First-principles data

## CrSCl (chromium sulfide chloride) (No. 160)
HSE06 hybrid DFT results
computed minimum direct band gap: 3.26 eV

## Y3RhIn2Al3 (No. 189)
r2SCAN meta-GGA results
volume per atom: 22 Å³/atom